compound & symmetry & case & functional & strain energy [meV atom⁻¹] & average in-plane stress (σ_xx + σ_yy)/2 (tensile > 0) [GPa] \\
\hline
LiAsO3 (lithium metaarsenate) & No. 167 & +0.5% biaxial strain in the (0001) plane & SevenNet-0 (machine-learned potential) & 0.282 & 0.747 \\
NiPtW2 & No. 47 & +1.5% biaxial strain in the (001) plane, other dimensions held & PET-OMat-S (machine-learned potential) & 12.42 & 8.769 \\